Calculations on Zr4MnPd3 (space group P4/mmm, tetragonal) with r2SCAN yield a maximum sphere-projected spin moment of 3.48 μB.

Calculations on Cr2GeTe6 (space group P-31m, trigonal) with r²SCAN+rVV10 yield a maximum sphere-projected spin moment of 3.08 μB.

With r²SCAN+U, we obtain for NiGeIrO6 (space group P-31c, trigonal) a maximum sphere-projected spin moment of 1.70 μB and an energy of the lowest competing magnetic order relative to the lowest altermagnetic order of -50 meV per magnetic atom.

Calculations on BiNiPtO6 (space group P42nm) with r²SCAN+U yield a maximum sphere-projected spin moment of 1.69 μB and an energy of the lowest competing magnetic order relative to the lowest altermagnetic order of -15 meV per magnetic atom.

Calculations on Sr2Ag(BO3)2 (space group C2/m, monoclinic) with r2SCAN yield a maximum sphere-projected spin moment of 0.32 μB.

With r2SCAN, we obtain for Ti3Pd4Zn4 (space group Immm, orthorhombic) a maximum sphere-projected spin moment of 0.43 μB.

Calculations on Sc3Mg4In (space group Immm, orthorhombic) with r2SCAN yield a maximum sphere-projected spin moment of 0.51 μB.

With r2SCAN, we obtain for Zr5Mn4Au (space group P4/mmm, tetragonal) a maximum sphere-projected spin moment of 3.70 μB.

Calculations on Mn2SiO4 olivine with r²SCAN+U yield a maximum sphere-projected spin moment of 4.26 μB, a mean spin-splitting energy over the uppermost 1 eV of the occupied bands of 0.018 eV, a mean spin splitting ⟨ΔE_s⟩ of the empty bands (lowest 1 eV) of 0.005 eV and an energy of the lowest competing magnetic order relative to the lowest altermagnetic order of 1.6 meV per magnetic atom. Measurements on Mn2SiO4 (Pnma) find an ordered moment of 2.56 μB (tephroite, single crystal, for Mn, 20 K, M1 site, antiferromagnetic component, in applied magnetic field, polarized neutron diffraction).

Calculations on V6FeSi (space group Pm-3, cubic) with r2SCAN yield a maximum sphere-projected spin moment of 1.51 μB.

With r2SCAN, we obtain for TaV2Au2 (space group I4/mmm) a maximum sphere-projected spin moment of 1.82 μB.

Calculations on FePd2Se6 (space group C2/m, monoclinic) with r²SCAN+rVV10 yield a maximum sphere-projected spin moment of 2.38 μB.

With r2SCAN, we obtain for Ti3TaNb (space group C2/m, monoclinic) a maximum sphere-projected spin moment of 0.46 μB.

Calculations on Gd3Co (space group Pnma, orthorhombic) with r2SCAN yield a maximum sphere-projected spin moment of 7.27 μB and an energy of the lowest competing magnetic order relative to the lowest altermagnetic order of -23 meV per magnetic atom.

With r²SCAN+U, we obtain for BaMn(PO4)2 (space group C2/m, monoclinic) a maximum sphere-projected spin moment of 2.54 μB.

Calculations on KFeF4 (space group Cmcm, orthorhombic) with r²SCAN+U yield a maximum sphere-projected spin moment of 4.03 μB and an energy of the lowest competing magnetic order relative to the lowest altermagnetic order of -53 meV per magnetic atom.

Calculations on Co4Al3Ge (space group Pmmm, orthorhombic) with r2SCAN yield a maximum sphere-projected spin moment of 0.78 μB.

With r2SCAN, we obtain for NaAgRuCl6 (space group P-31c, trigonal) a maximum sphere-projected spin moment of 1.32 μB.

Calculations on EuCuSn2 (space group Cmcm, orthorhombic) with r2SCAN yield a maximum sphere-projected spin moment of 6.88 μB.

With r²SCAN+U, we obtain for Ra2La2Mn4O11 (space group Cmmm, orthorhombic) a maximum sphere-projected spin moment of 3.32 μB.

With r²SCAN+U, we obtain for ZnGaCrO4 (space group Imma, orthorhombic) a maximum sphere-projected spin moment of 2.45 μB and an energy of the lowest competing magnetic order relative to the lowest altermagnetic order of -1.2 meV per magnetic atom.

With r²SCAN+U, we obtain for CuMg(SeO4)2 (space group P2_1/c, monoclinic) a maximum sphere-projected spin moment of 0.74 μB, a mean spin-splitting energy over the uppermost 1 eV of the occupied bands of 0.018 eV, a mean spin splitting ⟨ΔE_s⟩ of the empty bands (lowest 1 eV) of 0.003 eV and an energy of the lowest competing magnetic order relative to the lowest altermagnetic order of 0.0 meV per magnetic atom.

With r2SCAN, we obtain for Zr3(AsO4)4(O2)2 (space group P-1, triclinic) a maximum sphere-projected spin moment of 0.64 μB.

With r²SCAN+rVV10, we obtain for LiIrCl6 (space group C2, monoclinic) a maximum sphere-projected spin moment of 0.80 μB.